Calculated properties

non-crystalline SiO2 with 4.1 surface OH groups per square nanometer, reaction CoCp(CO)2 → Co(C5H5)(CO)* + CO (CoCp(CO)2 = dicarbonyl(cyclopentadienyl)cobalt) at a full inhibitor layer of acetic acid (bound by AcOH + OH* → C2H3O2* + H2O; 3.4 per nm²), 1.45 nm² supercell; HSE06-D3(BJ)//r²SCAN+rVV10 (remark: not checked against measurements; from a constrained structure, not a true saddle; one patch of a glass that a learned potential made; the slab has a lower form); TS energy relative to separated reactants: 1.53 eV; activation barrier from the adsorbed state: 2.19 eV; transition-state energy difference between the inhibited and uninhibited surfaces (inhibited − uninhibited, each at its best site): 0.43 eV
bare W(110), MoCl5 adsorbed on a full inhibitor layer of benzoic acid (bound by PhCOOH → C7H5O2* + ½ H2; 2.0 per nm²), 1.48 nm² cell, gas at 10 Pa; transition-state theory on r²SCAN+rVV10 (remark: not checked against measurements; the inhibitors move aside, over an unknown barrier; with estimated vibrations); log10 θeq of the intact molecule at 400 °C, neglecting reactions: -0.5
bare (0001) face of cobalt, reaction C5H7O2* + H2 → Hacac + H* at a full inhibitor layer of acetylacetone (enol) (bound by Hacac → C5H7O2* + ½ H2; 2.7 per nm²), 1.47 nm² supercell; optB88-vdW//r²SCAN+rVV10 (remark: r2SCAN+rVV10 missed its lab check on layers' densities and losses); activation barrier from the adsorbed state: 1.23 eV; TS energy relative to separated reactants: 1.12 eV; overall reaction energy, separated reactants to separated products: 0.58 eV
clean TiN(100) surface, reaction [C4H7O2]* + MoCl5 → Cl* + [C4H7O2]MoCl4* at a full inhibitor layer of butanoic acid (bound by nPrCOOH → C4H7O2* + ½ H2; 5.6 per nm²), 1.78 nm² supercell; rev-vdW-DF2//r²SCAN+rVV10 (remark: not checked against measurements; from a constrained structure, not a true saddle; the adsorbed precursor is ionized, so this holds only at about one per cell); activation barrier from the adsorbed state: 3.83 eV
bare (111) face of copper, reaction [C4H9S]* + AlH3(NMe3) → [C4H9S]AlH3* + NMe3 (AlH3(NMe3) = trihydrido(trimethylamine)aluminium) at a full inhibitor layer of butanethiol (bound by BuSH → C4H9S* + ½ H2; 6.1 per nm²), 1.48 nm² supercell; r²SCAN+rVV10 (remark: not checked against measurements; a higher saddle may lie on the way); TS energy relative to separated reactants: 2.18 eV; activation barrier from the adsorbed state: 2.43 eV
Mo(110) with a (2×1) overlayer of 0.5 ML O in threefold hollow sites, reaction MoF6 → MoF5* + F*, 1.12 nm² supercell; RPBE//r²SCAN+rVV10 (remark: r2SCAN+rVV10 missed its lab check on barriers; from a constrained structure, not a true saddle; its electronic state is in doubt); TS energy relative to separated reactants: 0.24 eV
non-crystalline HfO2 with 6.7 surface OH groups per square nanometer, reaction O-H* + SiMe2(nOct)(NMe2) → O-SiMe2(nOct)* + HNMe2 (SiMe2(nOct)(NMe2) = (dimethylamino)dimethyl(octyl)silane), 2.39 nm² supercell, gas pressure 10 Pa; transition-state theory on HSE06-D3(BJ)//r²SCAN+rVV10 (remark: r2SCAN+rVV10 missed its lab check on sticking probabilities; a lower path may exist; includes a rearrangement of the surface; one patch of a glass that a learned potential made); log10 of the site-normalised net rate (s⁻¹) at 150 °C, parallel reactions not considered: -11.7; log10 of the site-normalised net rate (s⁻¹) at 250 °C, parallel reactions not considered: -7.5; log10 of the site-normalised net rate (s⁻¹) at 350 °C, parallel reactions not considered: -4.8; log10 of the site-normalised net rate (s⁻¹) at 450 °C, parallel reactions not considered: -4.4
amorphous MoO3, OH coverage 4.1 nm⁻² (native MoOx model), reaction Ru(EtCp)2 → C14H17Ru* + H* (by C-H scission; Ru(EtCp)2 = bis(ethylcyclopentadienyl)ruthenium) at a full inhibitor layer of aniline (bound by aniline + OH* → C6H6N* + H2O; 2.7 per nm²), less one molecule per cell,, 1.46 nm² supercell; r²SCAN+rVV10 (remark: not checked against measurements; a structure isn't fully relaxed; one patch of a glass that a learned potential made); ΔE_rxn (separated reactants → adsorbed products): -0.27 eV